Relaxed structures from a DFT study of Si on W's site at the ⟨100⟩ edge dislocation in W (Im-3m)

They can include metastable forms and reference structures, such as a clean host or a free molecule. Learned potentials proposed many of the starting structures, and made any amorphous part.

The defect in the dipole's cell (SiW587), relaxed in PBEsol with the first 380 atoms held:
588
Lattice="33.445 0 0 0.0809 31.2054 2.2307 0 0 8.9226" pbc="T T T"
W 2.45 0.112 2.232
W 15.821 0.064 2.232
W 5.795 0.27 2.232
W 12.425 0.322 2.232
W 9.115 0.389 2.233
W 24.232 1.835 2.231
W 20.968 1.888 2.232
W 27.504 1.912 2.231
W 30.802 2.045 2.232
W 17.658 2.068 2.232
W 0.664 2.185 2.232
W 3.999 2.333 2.232
W 14.274 2.309 2.232
W 7.396 2.539 2.232
W 10.779 2.627 2.232
W 22.636 4.068 2.231
W 25.859 4.076 2.231
W 19.402 4.161 2.232
W 29.096 4.163 2.231
W 16.137 4.323 2.232
W 32.348 4.284 2.231
W 2.171 4.414 2.232
W 12.809 4.541 2.233
W 5.481 4.56 2.232
W 8.957 4.834 2.232
W 21.084 6.326 2.231
W 24.266 6.288 2.231
W 27.449 6.329 2.231
W 17.896 6.437 2.232
W 30.641 6.422 2.231
W 0.392 6.541 2.232
W 14.69 6.59 2.232
W 3.595 6.667 2.232
W 11.393 6.681 2.233
W 6.807 6.814 2.232
W 22.718 8.534 2.231
W 25.854 8.534 2.232
W 19.59 8.608 2.232
W 28.993 8.598 2.231
W 16.487 8.743 2.232
W 32.126 8.707 2.232
W 1.792 8.837 2.232
W 13.454 8.913 2.232
W 4.85 8.987 2.232
W 7.802 9.185 2.233
W 10.563 9.183 2.232
W 21.205 10.814 2.231
W 24.3 10.77 2.231
W 27.401 10.803 2.231
W 18.135 10.932 2.232
W 30.495 10.9 2.231
W 0.12 11.032 2.232
W 15.109 11.109 2.232
W 3.159 11.185 2.232
W 12.132 11.34 2.232
W 6.156 11.366 2.233
W 9.147 11.52 2.232
W 31.969 13.237 2.232
W 16.683 13.304 2.232
W 1.557 13.392 2.232
W 13.679 13.516 2.232
W 4.576 13.559 2.232
W 7.603 13.698 2.233
W 10.657 13.694 2.232
W 33.437 15.603 2.232
W 3.022 15.76 2.233
W 6.063 15.893 2.233
W 9.124 15.944 2.233
W 12.184 15.875 2.233
W 1.46 17.969 2.232
W 4.512 18.101 2.233
W 13.72 18.072 2.232
W 7.584 18.179 2.233
W 10.661 18.172 2.233
W 2.935 20.306 2.233
W 6.028 20.403 2.233
W 9.13 20.437 2.233
W 12.224 20.392 2.233
W 4.436 22.608 2.233
W 7.576 22.673 2.232
W 10.712 22.672 2.233
W 2.789 24.784 2.233
W 5.981 24.877 2.233
W 9.164 24.918 2.233
W 12.345 24.88 2.233
W 1.082 26.922 2.233
W 4.334 27.044 2.233
W 14.027 27.045 2.232
W 7.571 27.131 2.233
W 10.794 27.138 2.233
W 32.765 29.021 2.232
W 15.771 29.138 2.232
W 2.628 29.161 2.232
W 5.926 29.295 2.233
W 12.462 29.318 2.232
W 9.198 29.371 2.233
W 17.608 31.142 2.232
W 30.98 31.095 2.232
W 0.782 0.036 4.463
W 4.119 0.189 4.463
W 14.101 0.205 4.463
W 7.46 0.346 4.463
W 10.766 0.388 4.463
W 22.601 1.844 4.462
W 25.863 1.861 4.462
W 19.317 1.969 4.462
W 29.15 1.976 4.462
W 32.454 2.115 4.462
W 15.971 2.182 4.463
W 2.324 2.257 4.463
W 5.684 2.424 4.463
W 12.457 2.529 4.462
W 9.075 2.605 4.463
W 21.022 4.102 4.462
W 24.245 4.059 4.462
W 27.475 4.113 4.462
W 17.77 4.238 4.462
W 30.719 4.221 4.462
W 0.532 4.348 4.462
W 14.488 4.428 4.463
W 3.808 4.481 4.462
W 7.179 4.674 4.463
W 10.594 4.912 4.462
W 22.674 6.297 4.462
W 25.855 6.3 4.462
W 19.489 6.374 4.462
W 29.042 6.37 4.462
W 16.29 6.512 4.463
W 32.237 6.48 4.462
W 1.988 6.603 4.462
W 5.187 6.731 4.463
W 13.061 6.655 4.463
W 8.479 6.904 4.462
W 24.284 8.525 4.462
W 21.151 8.563 4.462
W 27.423 8.559 4.462
W 30.56 8.65 4.462
W 18.032 8.67 4.462
W 0.24 8.77 4.463
W 14.951 8.826 4.463
W 3.329 8.908 4.463
W 11.968 9.009 4.462
W 6.335 9.067 4.464
W 9.197 9.36 4.463
W 22.75 10.782 4.462
W 25.85 10.777 4.462
W 28.95 10.845 4.462
W 19.666 10.865 4.462
W 16.614 11.014 4.463
W 32.033 10.962 4.462
W 1.644 11.107 4.463
W 13.614 11.212 4.463
W 4.661 11.273 4.463
W 7.637 11.475 4.463
W 10.658 11.481 4.463
W 0.043 13.313 4.463
W 15.179 13.408 4.463
W 3.068 13.475 4.463
W 6.085 13.639 4.463
W 12.176 13.619 4.463
W 9.13 13.722 4.463
W 1.507 15.683 4.463
W 4.54 15.831 4.463
W 13.7 15.797 4.463
W 7.59 15.933 4.464
W 10.656 15.926 4.463
W 2.984 18.04 4.463
W 12.194 18.133 4.463
W 6.046 18.15 4.464
W 9.123 18.187 4.464
W 4.48 20.361 4.463
W 7.579 20.429 4.463
W 10.68 20.424 4.464
W 2.869 22.557 4.463
W 6.007 22.647 4.463
W 12.279 22.643 4.463
W 9.146 22.681 4.463
W 4.387 24.836 4.464
W 7.574 24.906 4.463
W 10.756 24.91 4.463
W 2.711 26.986 4.463
W 5.955 27.093 4.463
W 9.185 27.148 4.463
W 12.408 27.104 4.463
W 0.975 29.091 4.463
W 4.28 29.231 4.463
W 14.113 29.237 4.463
W 7.566 29.345 4.463
W 10.829 29.363 4.463
W 32.647 31.17 4.463
W 2.45 0.112 6.693
W 15.821 0.064 6.694
W 5.795 0.27 6.694
W 12.425 0.322 6.694
W 9.115 0.389 6.694
W 24.232 1.835 6.693
W 20.968 1.888 6.693
W 27.504 1.912 6.693
W 30.802 2.045 6.693
W 17.658 2.068 6.693
W 0.664 2.185 6.693
W 3.999 2.333 6.693
W 14.274 2.309 6.694
W 7.396 2.539 6.694
W 10.779 2.627 6.694
W 22.636 4.068 6.693
W 25.859 4.076 6.693
W 19.402 4.161 6.693
W 29.096 4.163 6.693
W 16.137 4.323 6.693
W 32.348 4.284 6.693
W 2.171 4.414 6.693
W 12.809 4.541 6.694
W 5.481 4.56 6.694
W 8.957 4.834 6.694
W 21.084 6.326 6.693
W 24.266 6.288 6.693
W 27.449 6.329 6.693
W 17.896 6.437 6.693
W 30.641 6.422 6.693
W 0.392 6.541 6.693
W 14.69 6.59 6.693
W 3.595 6.667 6.693
W 11.393 6.681 6.694
W 6.807 6.814 6.693
W 22.718 8.534 6.693
W 25.854 8.534 6.693
W 19.59 8.608 6.693
W 28.993 8.598 6.693
W 16.487 8.743 6.693
W 32.126 8.707 6.693
W 1.792 8.837 6.693
W 13.454 8.913 6.693
W 4.85 8.987 6.694
W 7.802 9.185 6.694
W 10.563 9.183 6.694
W 21.205 10.814 6.693
W 24.3 10.77 6.692
W 27.401 10.803 6.693
W 18.135 10.932 6.693
W 30.495 10.9 6.693
W 0.12 11.032 6.693
W 15.109 11.109 6.693
W 3.159 11.185 6.693
W 12.132 11.34 6.693
W 6.156 11.366 6.694
W 9.147 11.52 6.694
W 31.969 13.237 6.693
W 16.683 13.304 6.693
W 1.557 13.392 6.693
W 13.679 13.516 6.694
W 4.576 13.559 6.694
W 7.603 13.698 6.694
W 10.657 13.694 6.694
W 33.437 15.603 6.694
W 3.022 15.76 6.694
W 6.063 15.893 6.694
W 9.124 15.944 6.694
W 12.184 15.875 6.694
W 1.46 17.969 6.694
W 4.512 18.101 6.694
W 13.72 18.072 6.694
W 7.584 18.179 6.694
W 10.661 18.172 6.694
W 2.935 20.306 6.694
W 6.028 20.403 6.694
W 9.13 20.437 6.694
W 12.224 20.392 6.694
W 4.436 22.608 6.694
W 7.576 22.673 6.694
W 10.712 22.672 6.694
W 2.789 24.784 6.694
W 5.981 24.877 6.694
W 9.164 24.918 6.694
W 12.345 24.88 6.694
W 1.082 26.922 6.694
W 4.334 27.044 6.694
W 14.027 27.045 6.694
W 7.571 27.131 6.694
W 10.794 27.138 6.694
W 32.765 29.021 6.693
W 15.771 29.138 6.694
W 2.628 29.161 6.694
W 5.926 29.295 6.694
W 12.462 29.318 6.694
W 9.198 29.371 6.694
W 17.608 31.142 6.693
W 30.98 31.095 6.693
W 0.782 0.036 8.924
W 4.119 0.189 8.924
W 14.101 0.205 8.925
W 7.46 0.346 8.925
W 10.766 0.388 8.925
W 22.601 1.844 8.924
W 25.863 1.861 8.924
W 19.317 1.969 8.924
W 29.15 1.976 8.924
W 32.454 2.115 8.924
W 15.971 2.182 8.924
W 2.324 2.257 8.924
W 5.684 2.424 8.925
W 12.457 2.529 8.924
W 9.075 2.605 8.925
W 21.022 4.102 8.924
W 24.245 4.059 8.924
W 27.475 4.113 8.924
W 17.77 4.238 8.924
W 30.719 4.221 8.924
W 0.532 4.348 8.924
W 14.488 4.428 8.925
W 3.808 4.481 8.924
W 7.179 4.674 8.924
W 10.594 4.912 8.924
W 22.674 6.297 8.924
W 25.855 6.3 8.924
W 19.489 6.374 8.924
W 29.042 6.37 8.923
W 16.29 6.512 8.924
W 32.237 6.48 8.924
W 1.988 6.603 8.924
W 5.187 6.731 8.925
W 13.061 6.655 8.925
W 8.479 6.904 8.924
W 24.284 8.525 8.924
W 21.151 8.563 8.924
W 27.423 8.559 8.924
W 30.56 8.65 8.924
W 18.032 8.67 8.924
W 0.24 8.77 8.924
W 14.951 8.826 8.924
W 3.329 8.908 8.924
W 11.968 9.009 8.924
W 6.335 9.067 8.925
W 9.196 9.36 8.925
W 22.75 10.782 8.924
W 25.85 10.777 8.924
W 28.95 10.845 8.924
W 19.666 10.865 8.924
W 16.614 11.014 8.925
W 32.033 10.962 8.924
W 1.644 11.107 8.925
W 13.614 11.212 8.924
W 4.661 11.273 8.925
W 7.637 11.475 8.925
W 10.658 11.481 8.925
W 0.043 13.313 8.925
W 15.179 13.408 8.924
W 3.068 13.475 8.924
W 6.085 13.639 8.925
W 12.176 13.619 8.925
W 9.13 13.722 8.925
W 1.507 15.683 8.924
W 4.54 15.831 8.924
W 13.7 15.797 8.924
W 7.59 15.933 8.924
W 10.656 15.926 8.924
W 2.984 18.04 8.924
W 12.194 18.133 8.924
W 6.046 18.15 8.924
W 9.123 18.187 8.924
W 4.48 20.361 8.924
W 7.579 20.429 8.924
W 10.68 20.424 8.924
W 2.869 22.557 8.924
W 6.007 22.647 8.924
W 12.279 22.643 8.924
W 9.146 22.681 8.924
W 4.387 24.836 8.924
W 7.574 24.906 8.924
W 10.756 24.91 8.924
W 2.711 26.986 8.924
W 5.955 27.093 8.924
W 9.185 27.148 8.924
W 12.408 27.104 8.924
W 0.975 29.091 8.924
W 4.28 29.231 8.924
W 14.113 29.237 8.924
W 7.566 29.345 8.924
W 10.829 29.363 8.924
W 32.647 31.17 8.924
W 22.767 13.036 2.231
W 25.845 13.027 2.231
W 19.71 13.137 2.232
W 28.918 13.104 2.232
W 21.245 15.339 2.229
W 24.305 15.261 2.232
W 27.368 15.312 2.229
W 30.408 15.447 2.232
W 18.222 15.513 2.232
W 15.212 15.706 2.232
W 22.773 17.517 2.231
W 25.828 17.501 2.232
W 28.851 17.648 2.231
W 19.76 17.708 2.23
W 31.87 17.817 2.231
W 16.754 17.911 2.231
W 24.288 19.68 2.228
W 27.273 19.835 2.234
W 21.322 19.893 2.232
W 30.264 20.026 2.23
W 18.34 20.11 2.229
W 33.306 20.177 2.232
W 15.304 20.278 2.232
W 25.613 21.984 2.219
W 22.938 22.055 2.2
W 28.557 22.22 2.225
W 20.024 22.306 2.226
W 31.626 22.371 2.23
W 1.299 22.5 2.232
W 16.963 22.465 2.231
W 13.845 22.598 2.231
W 26.586 24.377 2.229
W 22.049 24.541 2.225
W 29.817 24.538 2.231
W 18.75 24.618 2.232
W 33.03 24.666 2.232
W 15.538 24.767 2.232
W 24.476 26.365 2.233
W 27.927 26.634 2.227
W 20.612 26.674 2.229
W 31.25 26.79 2.231
W 17.293 26.882 2.232
W 22.65 28.576 2.229
W 26.029 28.662 2.228
W 19.151 28.9 2.231
W 29.422 28.868 2.231
W 24.313 30.816 2.231
W 21.004 30.885 2.231
W 27.632 30.934 2.231
W 24.305 13.019 4.462
W 21.235 13.076 4.462
W 27.383 13.056 4.462
W 18.192 13.215 4.462
W 30.446 13.166 4.462
W 22.772 15.284 4.462
W 25.838 15.272 4.462
W 19.73 15.417 4.462
W 28.89 15.373 4.462
W 31.923 15.525 4.463
W 16.717 15.609 4.462
W 24.3 17.491 4.462
W 21.257 17.597 4.462
W 27.346 17.563 4.462
W 30.36 17.735 4.463
W 18.259 17.812 4.462
W 33.385 17.896 4.462
W 15.242 17.999 4.462
W 22.777 19.726 4.462
W 25.797 19.718 4.462
W 28.763 19.939 4.462
W 19.838 20.015 4.462
W 31.781 20.103 4.463
W 1.394 20.245 4.463
W 16.829 20.198 4.462
W 13.769 20.343 4.462
W 24.244 21.821 4.462
W 27.083 22.144 4.462
W 21.499 22.217 4.463
W 30.086 22.301 4.463
W 18.502 22.386 4.462
W 33.182 22.438 4.463
W 15.409 22.536 4.463
W 24.933 24.296 4.463
W 28.222 24.473 4.462
W 20.381 24.558 4.462
W 31.429 24.604 4.463
W 1.189 24.727 4.463
W 17.147 24.693 4.462
W 13.943 24.832 4.462
W 22.835 26.295 4.463
W 26.235 26.528 4.462
W 29.609 26.723 4.462
W 18.94 26.781 4.462
W 32.892 26.858 4.463
W 15.661 26.967 4.463
W 24.352 28.601 4.462
W 20.971 28.679 4.463
W 27.74 28.777 4.462
W 31.1 28.948 4.462
W 17.457 29.025 4.462
W 22.663 30.817 4.462
W 25.968 30.859 4.462
W 19.328 31.001 4.462
W 29.309 31.015 4.462
W 22.767 13.035 6.693
W 25.845 13.027 6.693
W 19.71 13.137 6.693
W 28.917 13.104 6.692
W 21.246 15.339 6.695
W 24.304 15.261 6.693
W 27.368 15.311 6.694
W 30.408 15.447 6.693
W 18.222 15.513 6.693
W 15.212 15.706 6.693
W 22.773 17.517 6.693
W 25.828 17.501 6.692
W 28.851 17.648 6.694
W 19.76 17.708 6.695
W 31.87 17.817 6.693
W 16.754 17.911 6.694
W 24.288 19.68 6.696
W 27.273 19.835 6.69
W 21.322 19.893 6.693
W 30.265 20.026 6.695
W 18.34 20.11 6.695
W 33.306 20.177 6.693
W 15.304 20.278 6.693
W 25.614 21.986 6.704
W 22.938 22.053 6.724
W 28.558 22.219 6.699
W 20.024 22.306 6.699
W 31.626 22.371 6.695
W 1.3 22.5 6.694
W 16.963 22.465 6.694
W 13.845 22.598 6.693
W 26.586 24.378 6.695
W 22.049 24.54 6.697
W 29.817 24.538 6.694
W 18.75 24.618 6.692
W 33.03 24.666 6.693
W 15.538 24.767 6.693
W 24.476 26.365 6.691
W 27.927 26.634 6.697
W 20.613 26.674 6.694
W 31.25 26.79 6.695
W 17.293 26.882 6.693
W 22.65 28.576 6.696
W 26.029 28.662 6.696
W 19.151 28.9 6.694
W 29.422 28.869 6.694
W 24.313 30.816 6.693
W 21.004 30.885 6.693
W 27.632 30.935 6.693
W 24.306 13.02 8.923
W 21.234 13.076 8.923
W 27.383 13.056 8.923
W 18.193 13.217 8.924
W 30.446 13.167 8.924
W 22.771 15.281 8.923
W 25.84 15.27 8.923
W 19.73 15.416 8.924
W 28.891 15.372 8.923
W 31.924 15.524 8.924
W 16.716 15.609 8.924
W 24.298 17.478 8.923
W 21.261 17.602 8.923
W 27.342 17.562 8.923
W 30.357 17.734 8.924
W 18.262 17.812 8.924
W 33.384 17.896 8.924
W 15.243 17.999 8.924
W 25.778 19.729 8.923
W 22.797 19.75 8.924
W 28.757 19.935 8.924
W 19.847 20.021 8.923
W 31.777 20.104 8.924
W 1.393 20.245 8.925
W 16.833 20.201 8.924
W 13.77 20.343 8.924
Si 24.271 21.792 8.923
W 27.007 22.137 8.923
W 21.576 22.24 8.925
W 30.065 22.3 8.924
W 18.525 22.389 8.923
W 33.178 22.438 8.924
W 15.413 22.536 8.924
W 24.869 24.218 8.924
W 28.224 24.464 8.923
W 20.376 24.556 8.923
W 31.428 24.602 8.924
W 1.189 24.726 8.924
W 17.146 24.692 8.924
W 13.943 24.831 8.924
W 22.838 26.268 8.924
W 26.196 26.49 8.923
W 29.6 26.719 8.924
W 18.937 26.78 8.923
W 32.891 26.856 8.924
W 15.661 26.966 8.924
W 24.352 28.596 8.923
W 20.972 28.679 8.924
W 27.73 28.769 8.923
W 31.1 28.947 8.924
W 17.457 29.025 8.923
W 22.663 30.817 8.923
W 25.967 30.859 8.923
W 19.328 31.002 8.924
W 29.305 31.012 8.924
